DD-PBE0 + transition-state theory with r²SCAN prefactors gives oxygen vacancy in 2:3:1 amorphous In-Ga-Zn oxide (In:Ga:Zn cation ratio) (structure 5, 174 atoms per cell) (remark: a learned potential made the glass; not checked against measurements) a log10 of the defect's diffusivity in cm²/s (charge +2, at 100 °C) of -21.4, a log10 of the defect's diffusivity in cm²/s (charge +2, at 200 °C) of -17.2, a log10 of the defect's diffusivity in cm²/s (charge +2, at 300 °C) of -14.6 and a log10 of the defect's diffusivity in cm²/s (charge +2, at 400 °C) of -12.7.
HSE06 (relaxed in HSE06) + transition-state theory with r²SCAN prefactors gives V_O in amorphous In-Zn-O (In:Zn = 1:3 at. ratio) (structure 6, 153 atoms per cell) (remark: a learned potential made the glass; not checked against measurements; corrected for the glass's own relaxation) a log10 of the defect's diffusivity in cm²/s (charge +2, at 100 °C) of -19.2, a log10 of the defect's diffusivity in cm²/s (charge +2, at 200 °C) of -15.1, a log10 of the defect's diffusivity in cm²/s (charge +2, at 300 °C) of -12.5 and a log10 of the defect's diffusivity in cm²/s (charge +2, at 400 °C) of -10.8.
HSE06 (relaxed in HSE06) + transition-state theory with r²SCAN prefactors gives oxygen vacancy in 5:1:3 amorphous In-Ga-Zn oxide (In:Ga:Zn cation ratio) (structure 5, 168 atoms per cell) (remark: a learned potential made the glass; not checked against measurements) a log10 of the defect's diffusivity in cm²/s (charge +2, at 100 °C) of -20.3, a log10 of the defect's diffusivity in cm²/s (charge +2, at 200 °C) of -16.2, a log10 of the defect's diffusivity in cm²/s (charge +2, at 300 °C) of -13.5 and a log10 of the defect's diffusivity in cm²/s (charge +2, at 400 °C) of -11.7.
DD-PBE0 + transition-state theory with r²SCAN prefactors gives oxygen vacancy in 5:1:6 amorphous In-Ga-Zn oxide (In:Ga:Zn cation ratio) (structure 2, 162 atoms per cell) (remark: a learned potential made the glass; not checked against measurements; corrected for the glass's own relaxation) a log10 of the defect's diffusivity in cm²/s (at 300 °C, Fermi level at the conduction band minimum, with trapping at charge 0) of -13.7 and a log10 of the defect's diffusivity in cm²/s (at 400 °C, Fermi level at the conduction band minimum, with trapping at charge 0) of -11.7.
r²SCAN + transition-state theory predicts that amorphous indium gallium zinc oxide (In:Ga:Zn = 1:4:1 in atomic ratio) with interstitial hydrogen (structure 4, 174 atoms per cell) (remark: a learned potential made the glass; the activation energy is too high, to judge by measurements) has a log10 of the defect's diffusivity in cm²/s (at 100 °C, Fermi level at the conduction band minimum, with trapping at charge -1) of -22.0, a log10 of the defect's diffusivity in cm²/s (at 200 °C, Fermi level at the conduction band minimum, with trapping at charge -1) of -17.6, a log10 of the defect's diffusivity in cm²/s (at 300 °C, Fermi level at the conduction band minimum, with trapping at charge -1) of -14.8 and a log10 of the defect's diffusivity in cm²/s (at 400 °C, Fermi level at the conduction band minimum, with trapping at charge -1) of -12.9.
r²SCAN + transition-state theory gives oxygen vacancy in 1:3:2 amorphous In-Ga-Zn oxide (In:Ga:Zn cation ratio) (structure 7, 168 atoms per cell) (remark: a learned potential made the glass; not checked against measurements) a log10 of the defect's diffusivity in cm²/s (at 100 °C, Fermi level at the conduction band minimum, with trapping at charge 0) of -24.5, a log10 of the defect's diffusivity in cm²/s (at 200 °C, Fermi level at the conduction band minimum, with trapping at charge 0) of -19.5, a log10 of the defect's diffusivity in cm²/s (at 300 °C, Fermi level at the conduction band minimum, with trapping at charge 0) of -16.2 and a log10 of the defect's diffusivity in cm²/s (at 400 °C, Fermi level at the conduction band minimum, with trapping at charge 0) of -13.9.
HSE06 + transition-state theory with r²SCAN prefactors predicts that V_O in amorphous In-Zn-O (In:Zn = 1:1 at. ratio) (average of all samples) (remark: a learned potential made the glass; not checked against measurements) has a log10 of the defect's diffusivity in cm²/s (at 100 °C, Fermi level at the conduction band minimum, with trapping at charge 0) of -18.6, a log10 of the defect's diffusivity in cm²/s (at 200 °C, Fermi level at the conduction band minimum, with trapping at charge 0) of -15.1, a log10 of the defect's diffusivity in cm²/s (at 300 °C, Fermi level at the conduction band minimum, with trapping at charge 0) of -12.9 and a log10 of the defect's diffusivity in cm²/s (at 400 °C, Fermi level at the conduction band minimum, with trapping at charge 0) of -11.3.
DD-PBE0 + transition-state theory with r²SCAN prefactors gives hydrogen interstitial defect in a-Ga-Zn-O, Ga/Zn = 1/5 (structure 1, 150 atoms per cell) (remark: a learned potential made the glass; the activation energy is too high, to judge by measurements) a log10 of the defect's diffusivity in cm²/s (charge +1, at 100 °C) of -20.0, a log10 of the defect's diffusivity in cm²/s (charge +1, at 200 °C) of -15.9, a log10 of the defect's diffusivity in cm²/s (charge +1, at 300 °C) of -13.3 and a log10 of the defect's diffusivity in cm²/s (charge +1, at 400 °C) of -11.4.
HSE06 (relaxed in HSE06) + transition-state theory with r²SCAN prefactors gives H_i in amorphous InGaZnO₄ generated with a cooling rate of 270 K/ps (structure 2, 168 atoms per cell) (remark: a learned potential made the glass; the activation energy is too high, to judge by measurements) a log10 of the defect's diffusivity in cm²/s (charge +1, at 100 °C) of -22.1, a log10 of the defect's diffusivity in cm²/s (charge +1, at 200 °C) of -17.7, a log10 of the defect's diffusivity in cm²/s (charge +1, at 300 °C) of -14.8 and a log10 of the defect's diffusivity in cm²/s (charge +1, at 400 °C) of -12.7.
HSE06 + transition-state theory with r²SCAN prefactors gives amorphous indium gallium zinc oxide (In:Ga:Zn = 1:2:1 in atomic ratio) with interstitial hydrogen (average of all samples) (remark: a learned potential made the glass; the activation energy is too high, to judge by measurements) a log10 of the defect's diffusivity in cm²/s (charge +1, at 100 °C) of -19.0, a log10 of the defect's diffusivity in cm²/s (charge +1, at 200 °C) of -15.3, a log10 of the defect's diffusivity in cm²/s (charge +1, at 300 °C) of -12.9 and a log10 of the defect's diffusivity in cm²/s (charge +1, at 400 °C) of -11.2.
HSE06 + transition-state theory with r²SCAN prefactors predicts that hydrogen interstitial defect in a-In-Zn-O, In/Zn = 1/2 (structure 4, 156 atoms per cell) (remark: a learned potential made the glass; the activation energy is too high, to judge by measurements) has a log10 of the defect's diffusivity in cm²/s (charge +1, at 100 °C) of -16.6, a log10 of the defect's diffusivity in cm²/s (charge +1, at 200 °C) of -13.4, a log10 of the defect's diffusivity in cm²/s (charge +1, at 300 °C) of -11.3 and a log10 of the defect's diffusivity in cm²/s (charge +1, at 400 °C) of -9.9.
r²SCAN + transition-state theory predicts that oxygen vacancy in 2:1:2 amorphous In-Ga-Zn oxide (In:Ga:Zn cation ratio) (structure 4, 161 atoms per cell) (remark: a learned potential made the glass; not checked against measurements; corrected for the glass's own relaxation) has a log10 of the defect's diffusivity in cm²/s (charge +2, at 100 °C) of -20.3, a log10 of the defect's diffusivity in cm²/s (charge +2, at 200 °C) of -16.3, a log10 of the defect's diffusivity in cm²/s (charge +2, at 300 °C) of -13.7 and a log10 of the defect's diffusivity in cm²/s (charge +2, at 400 °C) of -11.9.